Computed values

crystal, symmetry, case, functional, result
monoclinic ordered Ta0.25Nb0.75O2, C2/m, uniaxial [100] strain of -2%, revPBE, N(E) within ~0.4 eV of EF 0.479 states/eV per atom
tetragonal ScMn2AlC, P4/mmm, ferromagnetic (110) planes stacked antiferromagnetically, DFT-LDA, N(E) within ~0.4 eV of EF 0.826 states/eV per atom; highest spin moment of any atom 1.325 Bohr magnetons
Mo2Re2SSe7, P3m1, -, r2SCAN+D3(BJ), N(E) within ~0.4 eV of EF 0.560 states/eV per atom
trigonal V2Te3, P-31c, -, DFT (PBEsol), N(E) within ~0.4 eV of EF 0.957 states/eV per atom; spin polarization near EF 60.54 %; highest spin moment of any atom 1.886 Bohr magnetons